## YbThP2O8 (Pc)
r²SCAN results
mass per unit volume: 6.77 g/cm^3
energy relative to the most stable decomposition products: 2 meV atom⁻¹
atomization energy per atom: 6.30 eV per atom

## tetragonal TiPbO3 (P4mm)
r2SCAN+rVV10 results
ΔEf: -2.6 eV per atom
experimental value: formation enthalpy -1145.2 kJ/mol (tetragonal, 298 K)

## NaB2AsO6 (R-3)
HSE results
calculated min. direct gap: 6.03 eV

## Lu(SeO3)F (P21/m)
HSE results
calculated band gap: 5.4 eV

## Ir2ScY (P4/mmm)
r²SCAN results
net magnetic moment μ: 0.0 Bohr magnetons per atom

## AuSiP (R3m)
r2SCAN with spin-orbit coupling results
spin splitting at the bottom of the conduction band with the r2SCAN meta-GGA: 88 meV
proportion of spin along one axis at the top of the valence band (r2SCAN meta-GGA): 85 %
r²SCAN spin-splitting energy ΔE at the VBM: 16 meV
Rashba parameter at the VBM (r2SCAN): 0.23 eV Å
valence-band-edge valley splitting calculated with r²SCAN: 0.000 meV

## Mn2HoBaO6 (P4/mmm)
r²SCAN results
volume per atom: 11 Å³/atom

## LiScC2N4 (C2/m)
HSE results
calculated band gap: 3.7 eV